* ScCoIrAl (F-43m): DFT-r2SCAN Co-projected spin moment magnitude from a calculation with spin-orbit coupling 1.04 Bohr magnetons
* BaSr12Ca3 (P4/mmm): DFT-r2SCAN bulk modulus B 12.1 GPa
* Pd5Al2Si (Pbam): DFT-r2SCAN absorption cross section per unit volume of a small sphere in water from 400 to 700 nm 23 μm²/μm³, absorption cross section per unit volume of a small sphere in water from 700 to 1350 nm 5.5 μm²/μm³
* DyRu2P2 (I4/mmm): DFT-r2SCAN V/N 15.5 A^3/atom
* Cu3TaSe2S2 (Cmm2): DFT-HSE06 computed bandgap energy 2.60 eV
* Bi3Mg2Sb3O14 (R-3m): DFT-r2SCAN average electron effective mass 0.98 m₀
* LiBaScSe3 (Cmcm): r2SCAN shifted to the HSE06 gap computed E_onset − E_g 0.58 eV, direct absorption edge (α = 10 μm⁻¹) 3.20 eV, absorption coefficient at 589 nm from direct transitions 0.00 per μm, theoretical maximum power conversion efficiency of a 0.5 μm thick solar cell from direct absorption 9.5 %
* VBr2·2H2O (C2/m): DFT-HSE06 computed smallest direct gap 3.97 eV
* La3Cu2Ag (P4/mmm): DFT-r2SCAN wavelength of the reflectance dip 560 nm, dip reflectivity R_dip 47 %
* V2WMn3 (P4/mmm): DFT-r2SCAN (remark: may be wrong, to judge by measurements) Curie transition temperature 2180 K, mean-field critical temperature 3210 K, θ_CW -5450 K, spin-wave bandwidth 928 meV
* KErIn2I6 (R3): r2SCAN+rVV10 (remark: 4f levels left out) computed smallest direct gap 3.01 eV, computed band gap including spin-orbit coupling 2.85 eV, computed direct band gap with SOC 2.93 eV
* Cs3BiF6 (P21/c): DFT-r2SCAN ⟨V_Bader⟩(Cs) 37.4 Å3, ⟨V_Bader⟩(Bi) 17.7 Å3, ⟨V_Bader⟩(F) 18.9 Å3
* MgZr4Se8 (C2/m): DFT-r2SCAN interband part of Im ε(ω) at a photon energy of 3 eV 3.9, interband part of Im ε(ω) at a photon energy of 5 eV 11
* Na3LaY2Te6 (C2/m): r2SCAN+rVV10 energy above the convex hull 4 meV/atom, crystal binding energy relative to isolated atoms 4.21 eV/atom, D_calc 4.96 g/cm³, E_form (SOC) -1.588 eV/atom
* Ca2MgAu2Ga3 (Cm): DFT-r2SCAN Drude plasma frequency 4.32 eV, RMS Fermi velocity 5.98 ×10⁵ m/s, electrical resistivity times electron MFP 17.4 ×10⁻¹⁶ Ω m², minimum plasma frequency 3.68 eV, ħω_p (max) 4.91 eV, ρ × λ (best axis) 13.7 ×10⁻¹⁶ Ω m²
* NpIr5P2 (Immm): DFT-r2SCAN magnetic moment per atom 0.00 μB per atom